W<sub>2</sub>La<sub>3</sub>N<sub>6</sub> [No. 139], (101) face, 7.8 Å film by HSE06 (remark: doubtful) → work function 2.75 eV
In<sub>2</sub>Ir<sub>2</sub>Sr [No. 129], (100) face, 6.7 Å film by r2SCAN+rVV10 → work function 3.75 eV